First-principles data

LDA predicts that Ag3Pd2Sn (space group No. 5) has an electronic DOS in a window of about ±0.4 eV centered on the Fermi energy of 0.371 states/eV per atom.